| formula | space group | system | functional | result |
|---|---|---|---|---|
| Mg5Zr4 | I4/mmm, #139 | - | SG4 | DOS near EF (about ±0.4 eV) 0.822 states/eV per atom |
| Ta5Ru(0 1 0) surface | Cmmm, #65 | 6.8 Å thin film | PET-MAD-S 1.6 (machine-learned potential) | γ_surf 2.90 J m-2 |